gas-phase dissociation dmap⁺ (rearranged) → CH2NMe2⁺ + MeCHO, parent molecule: 1-dimethylamino-2-propoxyl radical by ωB97M-V//ωB97X-D3(BJ) (remark: not checked against measurements) => dissociation energy at 0 K 1.18 eV
the gas-phase dissociation Zn(NiPr2)⁺ → Zn + NiPr2⁺ (rearranged) by ωB97M-V//ωB97X-D3(BJ) (remark: not checked against measurements; a ground state's spin is unsure; the ion is at best metastable) => dissociation energy at 0 K -1.93 eV
gas-phase dissociation Ti(OMe)3(OSiMe3)⁻ → Ti(OMe)3 + OSiMe3⁻ by ωB97M-V//ωB97X-D3(BJ) (remark: not checked against measurements) => dissociation energy at 0 K 2.43 eV
gas-phase dissociation TeCl(NHtBu)⁻ → TeCl⁻ + NHtBu by ωB97M-V//ωB97X-D3(BJ) (remark: not checked against measurements) => dissociation energy at 0 K 1.39 eV
the gas-phase dissociation Pt(MeCp)Me2(NH2)⁺ → Pt(MeCp)Me(NH2)⁺ + CH3 by ωB97M-V//ωB97X-D3(BJ) (remark: not checked against measurements) => dissociation energy at 0 K 1.32 eV
gas-phase dissociation CrCp(OH)⁻ → CrCp⁻ + OH by ωB97M-V//ωB97X-D3(BJ) (remark: not checked against measurements) => dissociation energy at 0 K 4.18 eV
the gas-phase dissociation V(tBu)Cl3⁺ (rearranged) → V(tBu)Cl2 + Cl⁺ by ωB97M-V//ωB97X-D3(BJ) (remark: not checked against measurements) => dissociation energy at 0 K 8.36 eV
gas-phase dissociation MnCp(CO)2(PF3)⁻ → Mn(CO)2(PF3)⁻ + Cp by ωB97M-V//ωB97X-D3(BJ) (remark: not checked against measurements; the double hybrid and the other functionals disagree; a ground state's spin is unsure; spin-contaminated) => dissociation energy at 0 K 3.70 eV